DFT results

| formula | space group | theory | V/N [Å3/atom] |
|---|---|---|---|
| In3GaS2Te4 | P1 | DFT (r2SCAN) | 33.2 |